Calculated properties

reaction Se(CF3)Cl(g) + e⁻ → Se(CF3)⁺(g) + Cl⁻(g) + e⁻ by ωB97M-V//ωB97X-D3(BJ) (remark: not checked against measurements) => thermochemical reaction threshold ΔE(0 K) 8.96 eV